Calculated properties

Formula & Space group & Method & Remark & Dissociative chemisorption energy of NH3 with fragments on neighbouring sites at the r²SCAN level [eV] \\
\hline
(001)-oriented tetragonal LuCo2Si2 surface & I4/mmm, tetragonal & r2SCAN & on the Lu side of (001), nearest to Lu & -1.61 \\